Computed values

Q: What does HSE06 give for orthorhombic PdSiTi (space group Pnma) (r2SCAN cell and atomic positions, with c > a > b)?
A: The areal ballistic conductance for transport normal to the (111) plane is 0.0616 ×10¹⁵ S/m².

Task: estimate the r2SCAN + SOC result for LuNiSn4 (space group Cmmm) (r2SCAN structure, axes a < c < b).
Answer: areal ballistic conductance for transport normal to the (001) plane 0.387 ×10¹⁵ S/m², areal ballistic conductance for transport normal to the (100) plane 0.451 ×10¹⁵ S/m², areal ballistic conductance for transport normal to the (010) plane 0.167 ×10¹⁵ S/m², areal ballistic conductance for transport normal to the (110) plane 0.447 ×10¹⁵ S/m², areal ballistic conductance for transport normal to the (101) plane 0.409 ×10¹⁵ S/m² and areal ballistic conductance for transport normal to the (011) plane 0.384 ×10¹⁵ S/m²

Q: What does r²SCAN give for C14 Laves phase Na2Ba (space group P63/mmc) (r2SCAN structure) (remark: a lower, magnetic state may exist)?
A: The areal ballistic conductance for transport normal to the (0001) plane is 0.141 ×10¹⁵ S/m², the areal ballistic conductance for transport normal to the (101̄0) plane is 0.205 ×10¹⁵ S/m², the areal ballistic conductance for transport normal to the (112̄0) plane is 0.211 ×10¹⁵ S/m² and the areal ballistic conductance for transport normal to the (101̄1) plane is 0.202 ×10¹⁵ S/m².

Task: estimate the LAK result for LiNi2P2 (space group I4/mmm) (r2SCAN structure).
Answer: areal ballistic conductance for transport normal to the (001) plane 0.605 ×10¹⁵ S/m², areal ballistic conductance for transport normal to the (100) plane 0.682 ×10¹⁵ S/m², areal ballistic conductance for transport normal to the (110) plane 0.667 ×10¹⁵ S/m², areal ballistic conductance for transport normal to the (101) plane 0.672 ×10¹⁵ S/m² and areal ballistic conductance for transport normal to the (111) plane 0.661 ×10¹⁵ S/m²